PBE0-D3(BJ)//ωB97X-D3(BJ) predicts that the Cl⁻ + SrCl⁺ ion-pair channel of gas-phase SrCl2 under electron impact (remark: not checked against measurements) has a reaction threshold energy from thermochemistry at 0 K of 6.85 eV.